DFT results

GGA-PBEsol predicts that vanadium substituting for Ti in hexagonal Nb3Ti2Ge3 (P63/mcm, #193) (1 in 8) (remark: doubtful: the cells may differ in a second way, such as a distortion that only some of them made, so their differences needn't come from the stated change) has a density of states within about 0.4 eV of the Fermi level of 0.869 states/eV per atom.